We ran DFT-HSE06 on a neutral native O interstitial (O_{i}) in tetragonal barium iron tantalate (P4/mmm) (vs. pure elements, 30 atoms/cell) (remark: not the ground state; doubtful: it includes the strain energy of another functional's geometry) and found that its ΔEf is 1.87 eV. We ran DFT-PBEsol on a neutral vacancy on the Ni sublattice (V_{Ni}) (next to 4 Ni and 8 Pt) in monoclinic Fe2Pt5Ni5 (C2/m) (vs. pure elements, 36 atoms/cell) and found that its ΔEf is 1.42 eV. We ran PET-OMat-S (machine-learned potential) on a neutral Li interstitial (Li_{i}) in orthorhombic ZrGeSiN4 (I2_12_12_1) (vs. pure elements, 28 atoms/cell) and found that its ΔEf is 0.84 eV. We ran DFT-PBEsol on a neutral vacancy on the Au sublattice (V_{Au}) (site 2 of 2) in tetragonal CrAu3 (I4/mmm) (Au-rich environment, 32 atoms per supercell) (remark: doubtful) and found that its ΔEf is 1.10 eV.